DFT results

CdZnW2O8 (P2), +3% uniaxial strain along [010], other dimensions held | DFT-LDA | mean electron effective mass 1.64 electron masses
Ga2AlN3 (P3m1) | GGA-PBEsol | mean electron effective mass 0.20 electron masses